Computed values

Compound	Space group	Case	Functional	Remark	Formation enthalpy [eV atom⁻¹]
orthorhombic ordered Sn0.2Ge0.8Se0.5S0.1Te0.4	Amm2	-	DFT-PBEsol	-	-0.20
orthorhombic ZnAg6Au5	Immm	-	DFT-HSE06	doubtful: it includes the strain energy of another functional's geometry	-0.07
cubic ordered Ti3Te0.5Se0.5	Pm-3	-	optB88-vdW	-	-0.30
tetragonal ordered Ba2Sr0.25Ca0.75NBi	I4/mmm	-	DFT-PBEsol	-	-0.89
monoclinic Ga3SeS2	Cm	sheet, 1 ML	TM	doubtful: it includes the strain energy of another functional's geometry	-0.61
BaZn2Al5	Immm	-	GAM	doubtful: it includes the strain energy of another functional's geometry	0.25
hexagonal NaBC	P63/mmc	-	PET-MAD-S 1.6 (machine-learned potential)	-	-0.16
orthorhombic Ag2Cu2Ac4O4SeS3	Fmm2	-	DFT-r2SCAN	-	-2.23